With PBEsol at r2SCAN's lattice, we obtain for a C–Sn defect pair (C(i)–Sn(Si)) in c-silicon (charge 0, Cs symmetry, local vibrational mode: the highest of 3) a harmonic wavenumber (64-site cell, one k-point) of 1044 cm-1.